Computed values

compound & case & theory & remark & effective correlation energy U (charge +1) [eV] & effective correlation energy U (charge 0) [eV] \\
\hline
As_Ga near the interface of pseudomorphic In0.5Ga0.5As on InP(001) & In0.5Ga0.5As side of interface 1, depth 8.1 Å, 4 As first neighbours & r2SCAN & one site in one model; the same calculation in HSE06 missed its lab check & 0.30 & 0.88 \\